First-principles data

optB88-vdW gives P incorporated on the S sublattice (PS) in TiS (P6<sub>3</sub>/mmc) (1 of 18 replaced) a D(E) averaged from about 0.4 eV below to about 0.4 eV above E<sub>F</sub> of 0.677 states/eV per atom.
PBEsol predicts that LaCo2Zn5 (Immm) has a D(E) averaged from about 0.4 eV below to about 0.4 eV above E<sub>F</sub> of 0.632 states/eV per atom.
PBEsol predicts that AlZnSrBa (R3m) has a D(E) averaged from about 0.4 eV below to about 0.4 eV above E<sub>F</sub> of 0.996 states/eV per atom.
r²SCAN predicts that Si<sub>8</sub>C<sub>6</sub>SnGe (Pm) has a D(E) averaged from about 0.4 eV below to about 0.4 eV above E<sub>F</sub> of 0.137 states/eV per atom.
r²SCAN predicts that IrCo<sub>5</sub>V<sub>4</sub>Ti<sub>2</sub> (Imm2) has a D(E) averaged from about 0.4 eV below to about 0.4 eV above E<sub>F</sub> of 0.658 states/eV per atom, a degree of spin polarisation around E<sub>F</sub> of 71.30 %, a highest spin moment of any atom of 1.532 μ_B and an E<sub>mix</sub> (ref. Ti<sub>6</sub>Co<sub>5</sub>Ir and V<sub>6</sub>Co<sub>5</sub>Ir, both Immm) of 5.243 meV atom⁻¹.
TM gives Pd incorporated on the Ta sublattice (PdTa) (6-fold site) in AlTa<sub>4</sub>C<sub>3</sub> MAX phase (with 3.12% palladium) a D(E) averaged from about 0.4 eV below to about 0.4 eV above E<sub>F</sub> of 0.315 states/eV per atom.
PBEsol predicts that Al<sub>4</sub>CuAg<sub>3</sub>La<sub>2</sub> (C222) has a D(E) averaged from about 0.4 eV below to about 0.4 eV above E<sub>F</sub> of 0.622 states/eV per atom.
r²SCAN gives TaSc<sub>10</sub>Ge<sub>5</sub> (C2/m) (short dopant–dopant distance) a D(E) averaged from about 0.4 eV below to about 0.4 eV above E<sub>F</sub> of 0.753 states/eV per atom and an E(pair) − E(isolated defects) of -0.299 eV.
rev-vdW-DF2 predicts that Zr<sub>3</sub>Hf<sub>2</sub>C<sub>2</sub>N<sub>3</sub> (Cm) has a D(E) averaged from about 0.4 eV below to about 0.4 eV above E<sub>F</sub> of 0.233 states/eV per atom.
HSE06 gives Pb incorporated on the In sublattice (PbIn) in Ga<sub>3</sub>InIr<sub>4</sub>La<sub>2</sub> (P-4m2) (1 of 4 replaced) a D(E) averaged from about 0.4 eV below to about 0.4 eV above E<sub>F</sub> of 0.365 states/eV per atom.
r2SCAN+D3(BJ) gives a neutral S vacancy (site 1 of 3) in Pt2S3 (R-3m) (30-atom cell) a D(E) averaged from about 0.4 eV below to about 0.4 eV above E<sub>F</sub> of 0.302 states/eV per atom.
HSE06 predicts that Sn incorporated on the Nb sublattice (SnNb) in A15 RhNb<sub>3</sub> (1 of 24 replaced) has a D(E) averaged from about 0.4 eV below to about 0.4 eV above E<sub>F</sub> of 0.533 states/eV per atom.
r²SCAN predicts that a neutral Pd vacancy (site 2 of 2) in PtPd4Cu3 (Pmma) (32-atom cell) has a D(E) averaged from about 0.4 eV below to about 0.4 eV above E<sub>F</sub> of 0.902 states/eV per atom.
r²SCAN gives Ti5Sn4 (P63/mcm) a D(E) averaged from about 0.4 eV below to about 0.4 eV above E<sub>F</sub> of 0.712 states/eV per atom.
r2SCAN+D3(BJ) predicts that Al<sub>7</sub>La<sub>3</sub>Mg<sub>2</sub> (R-3m) has a D(E) averaged from about 0.4 eV below to about 0.4 eV above E<sub>F</sub> of 0.402 states/eV per atom.
LDA predicts that IrCs<sub>2</sub>ClBr<sub>5</sub> (I4mm) has a D(E) averaged from about 0.4 eV below to about 0.4 eV above E<sub>F</sub> of 0.781 states/eV per atom, a degree of spin polarisation around E<sub>F</sub> of -20.42 % and a highest spin moment of any atom of 0.514 μ_B.